{"compound": "Co3Zn5", "space_group": "Fmmm", "method": "r2SCAN", "net magnetic moment μ [Bohr magnetons per atom]": 0.0}
{"compound": "zinc-blende CdTe", "space_group": "F-43m", "experimental value": "band gap = 1.4 eV (p-type electrode)", "method": "HSE06", "computed band-gap energy [eV]": 1.6}